Calculated properties

Na2MnSiO4(CO3) in P21/m by r2SCAN+U → Vzz at the Na nucleus 1.18 ×10²¹ V/m², sodium electric field gradient (EFG) asymmetry parameter 0.75, magnitude of the Na quadrupole coupling constant 2.98 MHz, maximum sodium nuclear quadrupole resonance (NQR) frequency 1.62 MHz, Vzz at the Mn nucleus -2.13 ×10²¹ V/m², manganese electric field gradient (EFG) asymmetry parameter 0.32